RPBE predicts that Al diffusion along the Σ13 (31-40)[0001] symmetric tilt grain boundary in hcp Ru (remark: the same calculation in r2SCAN missed its lab check) has an energy of the segregated solute minus that at its most stable site in bulk Ru of -0.69 eV.